{"compound": "Mg monomer at a close-packed step on Pt(100)", "method": "GGA-PBEsol", "adsorption energy difference between the foot of the step and the terrace (step minus terrace, negative if the step is favored) [eV]": -0.326}
{"compound": "single Nb atom adsorbed at an A-type, square-microfaceted step of Ni(111)", "method": "r2SCAN+rVV10", "remark": "the adatom is metastable, as it's lower once it enters or rearranges the surface", "adsorption energy difference between the foot of the step and the terrace (step minus terrace, negative if the step is favored) [eV]": -1.387}
{"compound": "single Mg atom adsorbed at an A-type, square-microfaceted step of Al(111)", "method": "RPBE", "adsorption energy difference between the foot of the step and the terrace (step minus terrace, negative if the step is favored) [eV]": -0.623}
{"compound": "a single Rh adatom at an A step (with a square microfacet) of Au(111)", "method": "r2SCAN+rVV10", "remark": "the adatom is metastable, as it's lower once it enters or rearranges the surface", "adsorption energy difference between the foot of the step and the terrace (step minus terrace, negative if the step is favored) [eV]": -1.079}
{"compound": "single Ag atom adsorbed at an A-type, square-microfaceted step of Pd(111)", "method": "RPBE", "remark": "the slab's magnetism may be an artefact", "adsorption energy difference between the foot of the step and the terrace (step minus terrace, negative if the step is favored) [eV]": -0.471}
{"compound": "single Co atom adsorbed at the B step edge (triangular microfacet) of Mg(0001)", "method": "GGA-PBEsol", "remark": "the adatom is metastable, as it's lower once it enters or rearranges the surface", "adsorption energy difference between the foot of the step and the terrace (step minus terrace, negative if the step is favored) [eV]": -1.007}
{"compound": "single W atom adsorbed at the B step edge (triangular microfacet) of Cu(111)", "method": "RPBE", "remark": "the adatom is metastable, as it's lower once it enters or rearranges the surface; functionals disagree on its spin", "adsorption energy difference between the foot of the step and the terrace (step minus terrace, negative if the step is favored) [eV]": -0.970}